orthorhombic Cu$_{2}$BiSbS$_{4}$ [Pmn2$_{1}$]; DFT (PBEsol); mean distance from Sb to its 3 nearest neighbours 2.563 Å